Calculated properties

Calculations on HfCl4 adsorbed on a full inhibitor layer of HCOOH (bound by HCOOH + OH* → CHO2* + H2O; 4.1 per nm²), less one molecule per cell, on amorphous SiO<sub>2</sub> surface with an OH density of 4.1 nm⁻² (1.45 nm² slab cell, gas phase at 10 Pa) with transition-state theory on r2SCAN+rVV10 (remark: not checked against measurements; one patch of a glass that a learned potential made; the slab has a lower form; with estimated vibrations) yield a log10 of the equilibrium site occupancy (fraction of sites) by the intact molecule at 250 °C, neglecting reactions of -2.2.